Computed values

r²SCAN molecular dynamics predicts that the recoil ejection of SiH from the surface of pristine Si(100) in the p(2×2) buckled-dimer reconstruction after an uptake of 3.4 H atoms nm⁻² (9.649 eV of recoil energy imparted along the outward normal to the entire SiH moiety, attached via 3 Si–Si bonds with its Si lying 1.39 Å beneath the topmost atom, 1.18 nm² simulation cell, 0 K, single run) has a restoring force on SiH at 6.85 fs of 3.57 eV/Å, a restoring force on SiH at 14.2 fs of 4.68 eV/Å, a restoring force on SiH at 22.88 fs of 3.50 eV/Å, a restoring force on SiH at 32.7 fs of 1.79 eV/Å, a restoring force on SiH at 44.52 fs of 1.50 eV/Å and a restoring force on SiH at 59.79 fs of 0.92 eV/Å.